Simulation summary

Task: estimate the r2SCAN meta-GGA result for rhombohedral Mg2SSe [R-3m, No. 166] (+1% biaxial strain in the (0001) plane).
Answer: softest optical mode frequency at q = 0 (negative if unstable) 133.4 cm⁻¹, κl,avg (300 K) 4.914 W m⁻¹ K⁻¹, κ_lat ⊥ c at 300 K 4.929 W m⁻¹ K⁻¹, κL,c(300 K) 4.884 W m⁻¹ K⁻¹ and isotopically pure lattice thermal conductivity κ_pure at 300 K, averaged over x, y and z 5.033 W m⁻¹ K⁻¹

In experiments on La2Te3 (I-43d), the band gap is 1.4 eV.
Q: What does HSE06 hybrid DFT give for rhombohedral lanthanum sesquitelluride [R-3c, No. 167]?
A: The calculated minimum direct energy gap is 2.461 eV and the mh* (harmonic average over directions) is 0.513 m0.